Simulation summary

Within r²SCAN+rVV10, SiMe3(OH) adsorbed on amorphous Al2O3 with 7.2 OH per nm² (coverage 0.90 per nm², intact) (remark: one small patch, and a learned potential made the glass; the surface is metastable, as it has a lower form) is found to have a closest bonding distance of adsorbate O to surface Al of 1.97 Å, a largest-magnitude change in Si-O bond length on adsorption (signed) of 0.046 Å and a largest-magnitude change in Si-C bond length on adsorption (signed) of -0.020 Å.
aqueous-phase scission of the aluminum–nitrogen bond in Al(OH)2(H2O)-NHAl(OH)2(H2O) (a molecular model for AlN) by H2SO4 (reactants plus 3 explicit H2O, preformed etchant complex conc. 1 M, incoming group attaches to the metal first) was studied in B3LYP-D4/C-PCM (remark: this method missed its lab check; the metal has fewer neighbors than in many solids, so may react far more easily than its film; the metal may hold too few waters; ωB97M-V's barriers on metals are below measured ones; forms with a further bridge, which can be much lower, were left out), where its Gibbs free energy rise ΔG (25 °C, between the two barrier-defining points of ωB97M-V) equals 72.7 kJ mol⁻¹.
Within DD-r²SCAN, Na on Ga's site in β-Ga2O3 (C2/m) (in its lowest form at each charge) (remark: not checked against measurements) is found to have a defect relaxation volume for q = 0 of 8.1 Å3, a slope of the defect formation energy versus biaxial strain in the (001) plane (tensile positive) for charge state 0 of -126 meV/% and a strain derivative of the defect formation energy under uniaxial tension along [100], charge state 0 of 31 meV/%.
Within rev-vdW-DF2//r²SCAN+rVV10, the reaction Sn(acac)2* + F* + Hacac(g) → Sn(acac)3* + HF(g) at a top Sn atom (originally bonded to 6 F) on SnF4(001) (1.65 nm² cell) (remark: not checked against measurements; a state may be metastable; crowded by its periodic images) is found to have a ΔE_rxn for the ligand-uptake step of 0.78 eV.
Within r²SCAN+rVV10, the etch step (*Si)2SiF2 + H2O(g) → (*Si)SiF2(OH) + *SiH (H2O breaking the Si-Si back bond; once the site has reacted with 1 F2) on F-covered Si(111) with one adatom bound to each topmost Si (1.15 nm² surface cell) (remark: an adsorbed atom starts beneath the surface; the saddle covers only a later part of the step) is found to have a dipole change Δμ per cell along the outward surface normal (TS minus starting surface) of 0.45 e Å, a transition-state Hirshfeld charge of the reacting oxygen atom of -0.11 e and a transition-state Hirshfeld charge of the reacting hydrogen atom of 0.15 e.
Within transition-state theory on optB88-vdW//r²SCAN+rVV10, tetrakis(dimethylamido)zirconium adsorbed on clean (100)-oriented TiN surface (1.16 nm² supercell) (remark: not checked against measurements) is found to have an Arrhenius desorption activation energy of the intact molecule at 250 °C of 2.85 eV, a log10 of the rate coefficient for molecular desorption in s⁻¹ at 150 °C of -10.1, a log10 of the rate coefficient for molecular desorption in s⁻¹ at 250 °C of -3.6, a log10 of the rate coefficient for molecular desorption in s⁻¹ at 350 °C of 0.8 and a log10 of the rate coefficient for molecular desorption in s⁻¹ at 450 °C of 4.0.
A missing Al atom in scandium trialuminide (Al3Sc) (Pm-3m) was studied in RPBE (remark: the same calculation in r2SCAN missed its lab check on diffusion in compounds), where its migration energy barrier equals 0.90 eV and its activation energy for diffusion (formation + migration), stoichiometric crystal at 300 °C equals 1.98 eV.
NiSi (Pmmn) (with the a axis shorter than b) was studied in DFT-r2SCAN (remark: not checked against measurements), where its Ni s contribution to the projected density of states at the Fermi level equals 2 %, its PDOS_Ni-p(EF)/ΣPDOS(EF) equals 4 %, its Ni d contribution to the projected density of states at the Fermi level equals 52 %, its Si s contribution to the projected density of states at the Fermi level equals 10 %, its PDOS_Si-p(EF)/ΣPDOS(EF) equals 31 % and its Si d contribution to the projected density of states at the Fermi level equals 1 %.
Ce-doped m-HfO2 (P21/c, 6.25% of cation sites) with layer-by-layer dopant filling of adjacent cation planes normal to the polar phase's c axis (Hf30Ce2O64 supercell, zero stress) was studied in DFT-HSE06 (remark: not checked against measurements), where its calculated band gap (counting any defect levels) equals 4.11 eV.
Within harmonic transition-state theory on rev-vdW-DF2, NH2NH* → NH2N* + H* on Rh(211) (remark: this method missed its lab check on barriers) is found to have a log10 of the forward rate constant in s⁻¹ at 200 °C of 4.9, a log10 of the forward rate constant in s⁻¹ at 300 °C of 6.7, a log10 of the forward rate constant in s⁻¹ at 400 °C of 8.0 and a log10 of the backward rate constant in site⁻¹ s⁻¹ at 300 °C and unit coverages of 3.9.
Within r²SCAN+rVV10//rev-vdW-DF2, O2 adsorbed on the Ir(111) surface with 1.2 preadsorbed EtCp ligands per nm² (surface cell area 1.61 nm²) (remark: the same calculation in rev-vdW-DF2 missed its lab check on clean surfaces) is found to have a binding energy to the surface (negative if bound) of -1.70 eV.
Within DFT (LDA), polar orthorhombic (Pca21) ZrO2 with La on 6.25% of the cation sites, Ti on 3.12% of the cation sites and compensating vacancies on 1.56% of the O sites (stress-free, one quasi-random Zr29La2TiO63 cell) is found to have a mean static dielectric constant at fixed strain of 27.1, an ε11^S (static, a = long axis) of 22.9, a low-frequency dielectric constant along [010], clamped cell of 28.3 and a static relative permittivity εr along the polar c-axis at constant strain of 30.0.